Simulation summary

Formula, Space group, Theory, Remark, Formation energy [eV per atom], experimental value
Sc2AsPO8, #119, r²SCAN, doubtful: it includes the strain energy of another functional's geometry, -2.8, -
C3Si, R3m, PBE, -, 0.4, -
TaVCSi, #160, PBE, -, -0.4, -
Cd4ZnO5, #166, PW91, doubtful: it includes the strain energy of another functional's geometry, -1.1, -
Pt2NiAg2Cu7, #47, PBE, -, 0.0, -
Sr2BiNbO6, #123, MACE-MPA-0 (machine-learned potential), -, -2.4, -
Sc4GaN5, #166, PBEsol, -, -1.7, -
BaLi2Se2, #139, PBEsol, doubtful: it includes the strain energy of another functional's geometry, -1.5, -
SnSi4C5, #160, MACE-MPA-0+D3(BJ) (machine-learned potential), -, 0.0, -
Cd4ZnS2Te3, R3m, PET-OMat-S (machine-learned potential), -, -0.5, -
CdCuCo4O8, F-43m, PBE, -, -1.0, -
V3Cr3Ga2, #25, PBEsol, doubtful: it includes the strain energy of another functional's geometry, -0.1, -
SrEr2Fe2O7, #139, PBE+U, -, -2.9, -
NbWGe2Si2, #38, PBE, -, -0.2, -
ZnCr2Mn2O8, #64, PBE+U, -, -1.9, -
AgCuAl2, #99, PET-OMat-S (machine-learned potential), doubtful: it includes the strain energy of another functional's geometry, 0.0, -
HfNbN2, #59, PBE+rVV10L, doubtful: it includes the strain energy of another functional's geometry, -1.5, -
SrPbCrNbO6, #216, r²SCAN, doubtful: it includes the strain energy of another functional's geometry, -2.7, -
NbTaN2, #187, MACE-MPA-0 (machine-learned potential), -, -1.1, -
SnS2, #227, PBEsol+SOC, doubtful: it includes the strain energy of another functional's geometry, -0.4, SnS2 (P-3m1): formation enthalpy -167 kJ/mol (298 K)
Hf2Si2PCl, #99, PBE, -, -0.8, -
VB2C2, #55, PBE, -, -0.1, -
MgZn3Se4, #8, PBEsol, -, -0.8, -
Ag2MgHgAs2S6, #1, PBEsol, -, -0.3, -
hexagonal InN, -, MS2, doubtful: it includes the strain energy of another functional's geometry, 0.1, "formation enthalpy -21 kJ/mol (wurtzite, 298 K)"
TaTiSe2Te2, P3m1, r2SCAN+rVV10, doubtful: it includes the strain energy of another functional's geometry, -0.8, -
Sr3Ir2O7, #12, MACE-MPA-0 (machine-learned potential), doubtful, -1.9, -
Sr2ZrTiO6, #123, PBEsol, -, -3.3, -
PdSe, #194, SCAN, doubtful: it includes the strain energy of another functional's geometry, -0.3, -
SrLuFe2O5, #51, PBE+U, -, -2.6, -
La3Pt3Bi4, #220, PBEsol, -, -0.9, -
Pb2SnSe2Te, #71, r2SCAN+rVV10, doubtful: it includes the strain energy of another functional's geometry, -0.5, -